Simulation summary

According to r2SCAN meta-GGA, EuMg11Si12O36 (Pmm2, No. 25) has a cell volume per atom of 8.4 Å3/atom.
At the r2SCAN meta-GGA level, Ruddlesden-Popper Sr2TiO4 (I4/mmm) shows a modulus of rigidity of 82 GPa and a Young's modulus of 207 GPa.
At the HSEsol level, Ag8Mg3PdSi4Se16 (P-4m2) (no spin) shows a ρ of 5.19 g/cm³.
At the r2SCAN meta-GGA level, ordered Cd0.4Zn0.6O(100) surface (Pna21, No. 33) shows a surface energy per unit area of 1.00 J/m2.
At the r²SCAN+rVV10 level, EuPd15Se32 (P1, No. 1) shows a modulus of rigidity of 20 GPa and a Young's modulus of 51 GPa.
According to r²SCAN+rVV10, the (112) surface of CsIn3Br6 (Pnnm) has a surface energy per unit area of 0.23 J/m2.
According to HSE06 hybrid DFT, LiBiO2(OH)2 (P1, No. 1) has a calculated direct gap Eg^dir of 2.94 eV.
At the HSE06 hybrid DFT level, Ca17CuMo5ReO36 (P1, No. 1) shows a calculated SOC-corrected band gap of 1.53 eV.
According to HSE06 hybrid DFT, Na7TlCl8 (Fm-3m) has a calculated SOC-corrected band gap of 4.82 eV.
According to r2SCAN meta-GGA, Sc2VO4 (P-1, No. 2) has a maximum local magnetic moment of 2.00 μB, a magnetization of 0.00 T and an E(lowest non-FM order) − E(FM) of -304 meV per magnetic atom.
At the HSE06 hybrid DFT level, CaBe2P2 (P-3m1, No. 164) shows a calculated direct gap Eg^dir of 2.18 eV.
According to r2SCAN meta-GGA, InCrO3 (R-3, No. 148) has a cell volume per atom of 11.2 Å3/atom.
At the r2SCAN meta-GGA level, LiBiMg7Sn3O16 (P2, No. 3) shows a cell volume per atom of 11.6 Å3/atom.
At the r2SCAN meta-GGA level, Co6Sn2B (Fm-3m) shows an incompressibility of 167 GPa.
According to r2SCAN meta-GGA, Zr2N2Po (C2/c) has a ρ of 7.18 g/cm³, an energy relative to competing phases of 32 meV atom⁻¹ and a cohesive energy per atom of 6.16 eV atom⁻¹.
At the r2SCAN meta-GGA level, Ga2Ti5O3 (P3m1, No. 156) shows a cell volume per atom of 13.1 Å3/atom.
At the r²SCAN, against HSE06's band edges level, interstitial hydrogen in AgAl5S8 (F-43m, No. 216) shows a donor CTL below the CB minimum of 1.03 eV, a defect acceptor level above the valence band edge of 1.36 eV, a deepest defect level measured from the nearest band edge of 1.03 eV and a defect formation energy of interstitial hydrogen in the +1 charge state for EF at the top of the valence band of 0.79 eV.
At the r2SCAN meta-GGA level, Mn2IrAu (P4/mmm, No. 123) shows a maximum local magnetic moment of 3.90 μB, a magnetization of 0.00 T, a Fermi-level spin polarization magnitude of 0.00 % and an E(lowest non-FM order) − E(FM) of -201 meV per magnetic atom.
At the r2SCAN meta-GGA level, monoclinic La2SiO5 shows an optical permittivity ε_opt of 3.63, a min. optical phonon freq. (Γ point) of 83 cm^-1 and a highest Γ-point phonon frequency including LO–TO splitting of 1024 cm^-1.
At the r²SCAN+rVV10 level, the (001) surface of MgInAlS4 (P4122) (remark: may be polar) shows a surface energy per unit area of 0.87 J/m2.
At the r2SCAN meta-GGA level, SmPaO4 (Fd-3m, No. 227) shows a cell volume per atom of 13.4 Å3/atom.
At the r²SCAN+rVV10 level, the (110) surface of CePa3C4 (P4/mmm) shows a work function Φ of 2.21 eV.
At the r²SCAN+rVV10 level, the (0001) surface plane of Sb2P2TeO8(PO4)2(P2O7) (R-3, No. 148) shows an ionization potential (semilocal DFT) of 10.18 eV and an electron affinity (semilocal DFT) of 8.12 eV.
According to r²SCAN+rVV10, In2AlAs3 (Pmn21, No. 31) has a calculated band gap of 0.69 eV.
According to r²SCAN+rVV10, Cd4(BH4)Br7 (P3m1, No. 156) has a net magnetization of 0.00 μB per atom.
According to r²SCAN+rVV10, ordered IrTe1.5Se1.5 (Pmn21, No. 31) has a cell volume per atom of 23.1 Å3/atom.
According to r2SCAN meta-GGA, FeRuP (P-62m, No. 189) has an incompressibility of 238 GPa.
According to r²SCAN+rVV10, BaGeN2(010) surface (Cmce, No. 64) has an ionization potential (semilocal DFT) of 2.07 eV and an electron affinity (semilocal DFT) of -0.64 eV.
At the r²SCAN+U level, Gd7Cu16TaO32 (C2, No. 5) (remark: the magnetic order is undecided) shows a net magnetization of 1.05 μB per atom.
At the r²SCAN+rVV10 level, Co2Ni5Ga4Sb4 (R-3m, No. 166) shows a heat of formation of -0.26 eV atom⁻¹.
At the r2SCAN meta-GGA level, NaYC (I4/mmm, No. 139) shows a heat of formation of 0.17 eV atom⁻¹.
At the r2SCAN meta-GGA level, V5B12(100) surface (C2/m, No. 12) shows a work function Φ of 4.83 eV.